First-principles data

Formula & Symmetry & Theory & Calculated lowest direct band-gap energy E_dir [eV] \\
\hline
MgCdZn4S6 & Cm & LC-ωPBE & 8.271 \\